Calculations on a two-dimensional (2D) nanosheet of ordered AlSe0.5S0.5 (#160) (3-layer stack) with r²SCAN+D3(BJ) (remark: doubtful) yield an ionization energy of 5.9 eV.